Computed values

Formula, System, Method, Remark, Result
amorphous HfO2 with 6.7 OH per nm², "reaction O-[C2H6ClSi]* + HfCl4 → O-HfCl3* + [C2H6ClSi]Cl at a full inhibitor layer of dichlorodimethylsilane (bound by SiMe2Cl2 + H* → SiC2H6Cl* + HCl; 3.3 per nm²), less one molecule per cell,, 1.19 nm² cell, gas at 10 Pa", transition-state theory on r²SCAN+rVV10, not checked against measurements; an unconfirmed saddle; one patch of a glass that a learned potential made; other bonds change too; with estimated vibrations, "log10 of the net rate per site in s⁻¹ at 150 °C, for this reaction in the absence of competing ones -10.5; log10 of the net rate per site in s⁻¹ at 250 °C, for this reaction in the absence of competing ones -8.2; log10 of the net rate per site in s⁻¹ at 350 °C, for this reaction in the absence of competing ones -7.0"
"Ru (0001), bare", "dicarbonyl(cyclopentadienyl)cobalt adsorbed on a full inhibitor layer of acetic acid (bound by AcOH → C2H3O2* + ½ H2; 7.6 per nm²), lateral cell area: 1.57 nm²", rev-vdW-DF2//r²SCAN+rVV10, not checked against measurements, ΔE_ads for the molecularly adsorbed state (negative = stable) -0.37 eV
"W (110), bare", "MoCl5 adsorbed on a full inhibitor layer of aniline (bound by aniline → C6H6N* + ½ H2; 2.7 per nm²), less one molecule per cell,, 1.48 nm² slab cell, gas phase at 10 Pa", transition-state theory on rev-vdW-DF2//r²SCAN+rVV10, not checked against measurements; with estimated vibrations, "log10 of the equilibrium fractional coverage of the molecular (non-dissociated) precursor state at 400 °C, ignoring its reactions 0.0"
clean TiN(100) surface, "reaction C5HF6O2* + H2 → Hhfac + H* at a full inhibitor layer of hexafluoroacetylacetone (enol) (bound by Hhfac → C5HO2F6* + ½ H2; 2.8 per nm²), lateral cell area: 1.78 nm²", optB88-vdW//r²SCAN+rVV10, r2SCAN+rVV10 missed its lab check on layers' densities and losses; a higher saddle may lie on the way; an unconfirmed saddle; its electronic state is in doubt, transition-state energy relative to the adsorbed state 1.61 eV; saddle-point energy relative to the isolated reactants 1.41 eV
amorphous SiO2 surface bearing 4.1 OH groups per nm², "reaction O-[C3H9Si]* + Si(OH)(OtBu)3 → O-Si(OtBu)3* + [C3H9Si]OH (Si(OH)(OtBu)3 = tris(tert-butoxy)(hydroxy)silane) at a full inhibitor layer of (dimethylamino)trimethylsilane (bound by SiMe3(NMe2) + H* → SiC3H9* + C2H7N; 2.8 per nm²), less one molecule per cell,, 1.45 nm² slab cell, gas phase at 10 Pa", transition-state theory on HSE06-D3(BJ)//r²SCAN+rVV10, not checked against measurements; a higher saddle may lie on the way; one patch of a glass that a learned potential made; the slab has a lower form; with estimated vibrations, "common logarithm of the forward reaction rate coefficient (per second, from the adsorbed state) at 250 °C -21.9"
"Cu (111), bare", "reaction [C6H6N]* + Si2Cl6 → Cl* + [C6H6N]Si(SiCl3)Cl2 at a full inhibitor layer of aniline (bound by aniline → C6H6N* + ½ H2; 5.4 per nm²), less one molecule per cell,, 1.48 nm² slab cell, gas phase at 10 Pa", transition-state theory on optB88-vdW//r²SCAN+rVV10, "not checked against measurements; a higher saddle may lie on the way; a lower path may exist; from a constrained structure, not a true saddle; the separated products may be too high; the top may be a constrained point on the way into the layer; with estimated vibrations", "log10 of the net rate per site in s⁻¹ at 250 °C, for this reaction in the absence of competing ones -21.2; log10 of the net rate per site in s⁻¹ at 400 °C, for this reaction in the absence of competing ones -16.5; log10 of the net rate per site in s⁻¹ at 550 °C, for this reaction in the absence of competing ones -13.5"
amorphous Al2O3 surface bearing 7.2 OH groups per nm², "reaction [C6H5FN]* + MoCl5 → Cl* + [C6H5FN]MoCl4 at a full inhibitor layer of FC6H4NH2 (bound by FC6H4NH2 + OH* → C6H5NF* + H2O; 3.6 per nm²), less one molecule per cell,, 1.11 nm² slab cell, gas phase at 10 Pa", transition-state theory on r²SCAN+rVV10, "not checked against measurements; from a constrained structure, not a true saddle; one patch of a glass that a learned potential made; the products lie above the transition state; the separated products may be too high; the slab has a lower form; with estimated vibrations", "log10 of the net rate per site in s⁻¹ at 250 °C, for this reaction in the absence of competing ones 2.2; log10 of the net rate per site in s⁻¹ at 400 °C, for this reaction in the absence of competing ones 1.4; log10 of the net rate per site in s⁻¹ at 550 °C, for this reaction in the absence of competing ones 0.8"